Calculated properties

| Compound | Symmetry | Functional | Local magnetic moment on Ce [μB] |
|---|---|---|---|
| LiCeGe2 | Pnma | DFT (r2SCAN) | 0.99 |